First-principles data

Q: What does HSE06 give for iridium nickel silicide (IrNiSi2) [#26]?
A: The bulk modulus is 210 GPa.

Task: estimate the HSE06 result for La4SnPb3O4 [I4mm].
Answer: volume 24.0 Å³ per atom

Q: What does HSE12s+SOC give for intermetallic TiAuIn2 [#123]?
A: The density of states within about 0.2 eV of the Fermi level is 0.486 states/eV per atom and the mean Fermi velocity is 5.089 10⁵ m/s.

Q: What does PBEsol give for Hf4CN3 [#139]?
A: The volume is 11.6 Å³ per atom.